crystal	space group	system	theory	remark	result
gas-phase oxidative addition CoCp(CO) + H2 → CoH2Cp(CO)	-	-	transition-state theory with Eckart tunneling on r2SCAN-D4//ωB97X-D3(BJ)	the same calculation in ωB97M-V missed its lab check on rates; needs a change of spin, so may be far slower; overstated, as the saddle lies below the reactants; may be far slower at low pressure; a path in another spin may be far faster	log10 of the rate constant in cm³ molecule⁻¹ s⁻¹ (100 °C, singlet path, high-pressure limit) -8.8; log10 of the rate constant in cm³ molecule⁻¹ s⁻¹ (200 °C, singlet path, high-pressure limit) -8.8; log10 of the rate constant in cm³ molecule⁻¹ s⁻¹ (300 °C, singlet path, high-pressure limit) -8.8; log10 of the rate constant in cm³ molecule⁻¹ s⁻¹ (400 °C, singlet path, high-pressure limit) -8.9
alpha-Al₂O₃	R-3c	C on the Al site (C_Al), C3-symmetric defect with net charge -1	RPBE at r2SCAN's lattice	further local modes may be missing	mean distance from C to 3 O neighbours (for the defect's C) 1.505 Å
α-cristobalite SiO₂(101) surface with 4.9 single silanol groups per nm²	-	C atom (in a molecule with no bond to the surface; bonded to 2 H and 2 C; one of 2 alike) of intact adsorbed BuNH2, 0.61 nm⁻² coverage	HSE06 ΔSCF on r2SCAN+rVV10 geometries	not checked against measurements	core-level C 1s binding-energy shift (relative to C bonded to 2 H and 2 C in gaseous BuNH2, 1.52 and 1.52 Å from its heavy neighbours) -0.36 eV
gaseous In(SiCl3)Cl2	-	name: dichloro(trichlorosilyl)indium	binary-encounter-Bethe (BEB) theory on Hartree-Fock orbitals with an ωB97M-V threshold	not checked against measurements	total electron-impact ionization cross section at 12 eV 0.221 Å²; total electron-impact ionization cross section at 15 eV 2.04 Å²; total electron-impact ionization cross section at 20 eV 7.00 Å²; total electron-impact ionization cross section at 30 eV 13.7 Å²; total electron-impact ionization cross section at 50 eV 19.2 Å²; total electron-impact ionization cross section at 70 eV 20.4 Å²
*MoI₂ → *MoI + *I over Mo(110)	-	-	r2SCAN+rVV10//rev-vdW-DF2	this method puts whole depositions too far uphill; a bond is so stretched that an adsorbate may be little more than its pieces	reaction energy (each species adsorbed separately) -0.08 eV
Al₃Ga₂Ba₃	P6₃/mmc	DFT-r2SCAN optimised crystal structure	r2SCAN meta-GGA	-	ballistic conductance per area (across the (0001) plane) 0.230 ×10¹⁵ S/m²; ballistic conductance per area (across the (10-10) plane) 0.229 ×10¹⁵ S/m²; ballistic conductance per area (across the (11-20) plane) 0.230 ×10¹⁵ S/m²; ballistic conductance per area (across the (10-11) plane) 0.239 ×10¹⁵ S/m²
amorphous mixed oxide of indium, gallium and zinc in the atomic proportions 5:1:6	-	O atom (bonded to 2 In and 1 Zn; 2.82 Å from the defect) at an O vacancy holding two H (charge 0; as two H on metals; the missing O was bonded to 3 In; nearest metals In at 2.0 Å, In at 2.4 Å, In at 2.5 Å, In at 2.6 Å and In at 3.1 Å)	LAK on r2SCAN geometries	such values missed their lab check; a learned potential made the glass; includes a lasting rearrangement of the glass	quadrupole coupling C_Q of ¹⁷O 4.75 MHz
L12 Pd₃Ti	-	DFT-r2SCAN optimised crystal structure	r2SCAN+SOC	-	mean Fermi velocity 4.55 ×10⁵ m/s